Calculated properties

hydroxylated monoclinic ZrO2(001), with 7.5 bridging OH per nm², reaction O-H* + Hf(NEtMe)4 → O-Hf(NEtMe)3* + HNEtMe (first ligand exchange), simulation box cross-sectional area: 1.07 nm2
functional: r2SCAN+rVV10
zero-point vibrational energy (ZPVE) correction to the adsorption energy prior to reaction: 0.01 eV
vibrational zero-point energy of the separated products relative to the separated reactants: 0.03 eV